{"compound": "Sc3FeRh4 intermetallic", "space_group": "P4/mmm, #123", "method": "DFT (r2SCAN)", "stiffness matrix element C11 [GPa]": 249, "stiffness matrix element C12 [GPa]": 118, "stiffness matrix element C13 [GPa]": 109, "stiffness matrix element C33 [GPa]": 259, "stiffness matrix element C44 [GPa]": 66.2, "stiffness matrix element C66 [GPa]": 68.0}
{"compound": "NbIn2", "space_group": "P4/mmm", "method": "DFT (r2SCAN)", "ε1 at 633 nm": 8.7, "absorptive part ε2 of the complex permittivity for 633 nm light": 18}
{"compound": "Y2Sc6O (yttrium scandium oxide)", "space_group": "I4/mmm, #139", "method": "DFT (r2SCAN)", "shortest Sc–O bond length [Å]": 2.23, "shortest Y–Sc bond length [Å]": 3.29}
{"compound": "ScZrPd4Ga2 intermetallic", "space_group": "P-6m2, #187", "method": "DFT (r2SCAN)", "ε1 at 633 nm": 3.3, "absorptive part ε2 of the complex permittivity for 633 nm light": 8.5}
{"compound": "C15 LaRh2", "method": "DFT (r2SCAN)", "remark": "metallic, and in good metals electrons carry most of the heat", "electronic thermal conductivity from the Wiedemann–Franz law at 300 K [W m-1 K-1]": 26, "ratio of bulk modulus to shear modulus": 3.23, "compressional wave velocity [km s⁻¹]": 4.49, "transverse elastic wave velocity vt [km s⁻¹]": 2.10, "average speed of sound [km s⁻¹]": 2.37, "characteristic Debye temperature Θ [K]": 266, "minimum phonon thermal conductivity [W m-1 K-1]": 0.69}
{"compound": "Ta2NbGe6 (tantalum niobium germanide)", "space_group": "C222, #21", "method": "DFT (r2SCAN)", "volume-specific absorption cross-section σ_abs/V of a small sphere in H₂O (400–700 nm) [μm²/μm³]": 7.5, "volume-specific absorption cross-section σ_abs/V of a small sphere in H₂O (700–1350 nm) [μm²/μm³]": 3.7}
{"compound": "Cs3Pu4Br12 (cesium plutonium bromide)", "space_group": "Im-3, #204", "method": "r2SCAN+U", "shortest Pu–Br bond length [Å]": 2.98, "shortest Cs–Br bond length [Å]": 3.73}
{"compound": "Sc6HfZr5 intermetallic", "space_group": "C2/m, #12", "method": "DFT (r2SCAN)", "unscreened Drude plasma frequency ħω_p [eV]": 3.65, "lowest bare plasma energy over all polarisations [eV]": 3.03, "energy of the lowest plasmon mode [eV]": 7.21, "localized surface plasmon resonance quality factor −ε1/ε2 at 633 nm": 0.42, "solar absorptivity of the opaque material [%]": 38, "daylight transmission at 10 nm thickness [%]": 31}
{"compound": "RhPt2Zn4 intermetallic", "space_group": "I4/mmm, #139", "method": "DFT (r2SCAN)", "Rh 4d PDOS per atom integrated over occupied states": 8.8, "normalized first moment of the occupied Rh 4d projected density of states about EF [eV]": -2.38, "Pt 5d PDOS per atom integrated over occupied states": 9.4, "normalized first moment of the occupied Pt 5d projected density of states about EF [eV]": -3.56, "Zn 3d PDOS per atom integrated over occupied states": 10, "normalized first moment of the occupied Zn 3d projected density of states about EF [eV]": -7.38}
{"compound": "K3TlPa2Se6 (potassium thallium protactinium selenide)", "space_group": "C2/m, #12", "method": "r2SCAN+rVV10", "principal EFG component Vzz at the Tl site [×10²¹ V/m²]": 10.4, "thallium electric field gradient (EFG) asymmetry parameter": 0.43}
{"compound": "ThV2O7·2H2O", "space_group": "P-1, #2", "method": "DFT (r2SCAN)", "average Bader volume of Th [Å^3]": 16.8, "average Bader volume of V [Å^3]": 7.7, "average Bader volume of O [Å^3]": 16.6, "average Bader volume of H [Å^3]": 1.8}
{"compound": "UCoGe (uranium cobalt germanide)", "space_group": "P63/mmc, #194", "method": "DFT (r2SCAN)", "uranium site moment [μ_B]": 2.10, "cobalt site moment [μ_B]": -1.47, "germanium site moment [μ_B]": -0.10}
{"compound": "BaZn2Al2 intermetallic", "space_group": "I4/mmm, #139", "method": "DFT (r2SCAN)", "plasma energy ħω_p [eV]": 5.26, "r.m.s. Fermi speed [×10⁵ m/s]": 7.70, "ρ·λ [×10⁻¹⁶ Ω m²]": 14.2, "minimum plasma frequency [eV]": 4.30, "highest plasma frequency ωp in any direction [eV]": 5.68, "best-axis ρλ [×10⁻¹⁶ Ω m²]": 12.2}
{"compound": "Li2GdDyF8", "space_group": "I-4", "method": "DFT (r2SCAN)", "energy difference from the first conduction band to the next with the same spin [eV]": 0.00, "energy separation to the opposite-spin conduction band minimum [eV]": 1.78, "mh [m_0]": 23, "DOS effective mass m*_DOS (holes) [m_0]": 16, "Nv at 300 K [cm⁻³]": 1.6e+21, "spacing between the uppermost valence band and the next one of like spin [eV]": 0.04}
{"compound": "PdSnF6 (palladium tin fluoride)", "space_group": "P-31c, #163", "method": "DFT (r2SCAN)", "mean atoms-in-molecules (AIM) charge on Pd [e]": 1.41, "mean atoms-in-molecules (AIM) charge on Sn [e]": 2.85, "mean atoms-in-molecules (AIM) charge on F [e]": -0.71}
{"compound": "Ti5Sn3B (titanium tin boride)", "space_group": "P63/mcm, #193", "method": "DFT (r2SCAN)", "average Bader volume of Ti [Å^3]": 11.5, "average Bader volume of Sn [Å^3]": 27.2, "average Bader volume of B [Å^3]": 14.4}
{"compound": "Li3Cd2AuO6 (lithium cadmium gold oxide)", "space_group": "C2/m, #12", "method": "DFT (r2SCAN)", "theoretical direct band gap [eV]": 2.18, "theoretical fundamental gap including spin–orbit effects [eV]": 1.91}
{"compound": "NbMnCoPt", "space_group": "Pmmm", "method": "DFT (r2SCAN)", "mean atoms-in-molecules (AIM) charge on Nb [e]": 1.19, "mean atoms-in-molecules (AIM) charge on Mn [e]": 0.48, "mean atoms-in-molecules (AIM) charge on Co [e]": -0.26, "mean atoms-in-molecules (AIM) charge on Pt [e]": -1.41}
{"compound": "YSiF7", "space_group": "P21/c, #14", "method": "DFT (r2SCAN)", "∂Eg/∂p [meV/GPa]": 40.4, "theoretical band gap volume deformation potential [eV]": -2.79, "theoretical aV (lowest direct gap) [eV]": -3.07, "bulk modulus −V(∂P/∂V) [GPa]": 69.1}
{"compound": "SrZnIn4 intermetallic", "space_group": "Cmcm, #63", "method": "DFT (r2SCAN)", "atomic volume [Å³/atom]": 25.7}
{"compound": "Sr2NbMoO6 (strontium niobium molybdenum oxide)", "space_group": "P21/c, #14", "method": "r2SCAN+U", "bulk modulus B [GPa]": 169}
{"compound": "MnNpTiO6 (manganese neptunium titanium oxide)", "space_group": "P-31c, #163", "method": "r2SCAN+U shifted to the HSE06 gap", "n⊥c (λ = 589 nm)": 2.66, "refractive index along the c axis at 589 nm": 2.30}
{"compound": "La2Pd4AlSn3", "space_group": "P-4m2", "method": "DFT (r2SCAN)", "ρλ product along the least favorable axis [×10⁻¹⁶ Ω m²]": 25.0}
{"compound": "SnTe", "space_group": "Cmcm", "observed": "SnTe (phase not stated): band gap 0.3 eV (8e+20 carriers per cm³, 4.2 K, p-type, tunnelling)", "method": "r2SCAN+rVV10", "theoretical VBM–CBM gap [eV]": 0.00}
{"compound": "YInSeS", "space_group": "P-6m2, #187", "method": "r2SCAN+rVV10", "S 3p PDOS per atom integrated over occupied states": 4.7, "normalized first moment of the occupied S 3p projected density of states about the VBM [eV]": -3.39}
{"compound": "Li2SrCdCl6", "space_group": "C2/c", "method": "r2SCAN+rVV10", "shortest Li–Cl bond length [Å]": 2.34, "shortest Cd–Cl bond length [Å]": 2.57, "shortest Sr–Cl bond length [Å]": 2.82}
{"compound": "Sc3IrGa5 intermetallic", "space_group": "Amm2, #38", "method": "DFT (r2SCAN)", "ε1 at 633 nm": 5.8, "absorptive part ε2 of the complex permittivity for 633 nm light": 22}
{"compound": "Nb4CrSi3", "space_group": "I4/mcm", "method": "DFT (r2SCAN)", "modulus of rigidity (G) [GPa]": 113, "Young's modulus (Y) [GPa]": 283, "ν": 0.25, "density ρ [g cm⁻³]": 6.89, "bulk modulus −V(∂P/∂V) [GPa]": 188, "universal elastic anisotropy index": 0.20}
{"compound": "Na2U2HfS6 (sodium uranium hafnium sulfide)", "space_group": "C2/m, #12", "method": "DFT (r2SCAN)", "principal EFG component Vzz at the Na site [×10²¹ V/m²]": -0.32, "sodium electric field gradient (EFG) asymmetry parameter": 0.07, "absolute value of the nuclear quadrupole coupling constant of sodium [MHz]": 0.796, "highest ν_NQR(Na) [MHz]": 0.398, "principal EFG component Vzz at the Hf site [×10²¹ V/m²]": -6.38, "hafnium electric field gradient (EFG) asymmetry parameter": 0.21}
{"compound": "LaLuO2", "space_group": "R-3m", "method": "DFT (r2SCAN)", "shortest Lu–O bond length [Å]": 2.26, "shortest La–O bond length [Å]": 2.72}
{"compound": "Th2CoC (thorium cobalt carbide)", "space_group": "Cmcm, #63", "method": "DFT (r2SCAN)", "ΔEf [eV atom⁻¹]": -0.29}
{"compound": "SrMgI4", "space_group": "P2/m", "method": "r2SCAN shifted to the HSE06 gap+SOC", "long-wavelength limit of the optical refractive index n∞": 1.97, "high-frequency dielectric constant": 3.89, "589 nm refractive index": 2.03, "static electronic birefringence": 0.038, "birefringence value (Δn) at λ = 589 nm": 0.045, "Vd": 22}